1. tetragonal Ti4BTe2 (I4/m, tetragonal): r2SCAN E_form -0.7 eV/atom
2. tetragonal Cr3CoPd12 (P4/mmm, tetragonal): r2SCAN E_form -0.1 eV/atom
3. orthorhombic Ca3GeO4Cl2 (Pnma, orthorhombic): r2SCAN E_form -2.8 eV/atom
4. tetragonal La2Pd3AgGa4 (P-4m2, tetragonal): r2SCAN E_form -0.8 eV/atom